Computed values

We ran r²SCAN on tetragonal HgSc2HfS6 (I41/amd) and found that its G is 24 GPa and its Young's modulus is 64 GPa. When orthorhombic Rb2BaAu4 (Immm) (face: (0 0 1), rich: Au) is calculated with r²SCAN, the E_surf of the most favourable (001) termination at the Au-rich extreme is 0.11 J/m² and the work function of the most stable (001) termination in the Au-rich limit is 1.58 eV. We ran r²SCAN on trigonal Ni6Cd2TlSn2 (P-3m1) and found that its ρ_calc is 9.42 g/cm^3, its energy above the convex hull of competing phases is 48 meV atom⁻¹, its atomization energy per atom is 3.57 eV/atom and its DOS at E_F is 0.41 per eV per atom. When a (001)-oriented orthorhombic PdSiSe3 surface (Pnnm) (slab: large) is calculated with the study of adsorption in HSE06 (starting from r2SCAN+rVV10's structures), the adsorption energy E_ads of CO calculated with the HSE06 hybrid functional is -0.57 eV. When rhombohedral CaFe2Sb2(PO4)6 (R-3) is calculated with r2SCAN+U, the volume per atom is 12.7 A^3/atom. When orthorhombic NbMoInB2 (Cmcm) is calculated with r2SCAN+rVV10, the crystal elongation from the Wulff construction is 1.07, the equilibrium crystal shape (ECS) flatness is 5.57, the largest {hkl} Wulff area fraction is 75 %, the average surface energy γ_avg of the Wulff particle is 0.88 J/m², the formation energy of a 5 nm nanoparticle is -0.381 eV/atom and the Wulff crystal sphericity is 0.58. When Cu2FeSiS4 (Pmn21) is measured, the density is 3.85 g/cm³ (orthorhombic, calculated from X-ray cell). When wurtz-stannite Cu2FeSiS4 is calculated with r²SCAN, the ρ_calc is 3.94 g/cm^3, the energy above the convex hull of competing phases is -9 meV atom⁻¹ and the atomization energy per atom is 4.18 eV/atom. We ran r2SCAN+rVV10 on triclinic LiInSiTeSe3 (P1) and found that its ρ_calc is 4.56 g/cm^3, its energy above the convex hull of competing phases is 23 meV atom⁻¹ and its atomization energy per atom is 3.52 eV/atom.